First-principles data

Ag(111) on HfC(110) (rock salt structure) by r2SCAN+rVV10 → interlayer distance at the interface 2.29 Å
Sn(100) coating on SrO(110) by r2SCAN+rVV10 → interlayer distance at the interface 2.51 Å